the reaction CH3CHCH2* → CH2CHCH2* + H* on Mo(110) by optB88-vdW//rev-vdW-DF2 (remark: not checked against measurements) => ΔrE for separately adsorbed species -0.61 eV
reaction CH2CHC(O)CHC* + O* → CHCHC(O)CHC* + OH* on the Ru(0001) surface by rev-vdW-DF2 (remark: not checked against measurements) => ΔrE for separately adsorbed species 0.50 eV